4H-silicon carbide (P6₃mc, #186), S_C–B_C, 4H polytype, 0 charge state, spin-1/2, C_h and C_k sites, roughly C1 symmetry by HSE06 (remark: probably depends on the cell's size) => sum of B atomic spin populations 0.00 electrons, sum of C atomic spin populations 0.27 electrons, sum of S atomic spin populations 0.03 electrons, sum of Si atomic spin populations 0.71 electrons
h-boron nitride (P6₃/mmc, #194), Mg_B center, defect charge +1, spin quantum number S = 1, quasi-C3v symmetry, lattice fixed at experiment by PBEsol on HSE06 geometries => sum of B atomic spin populations 0.09 electrons, sum of Mg atomic spin populations 0.01 electrons, sum of N atomic spin populations 1.90 electrons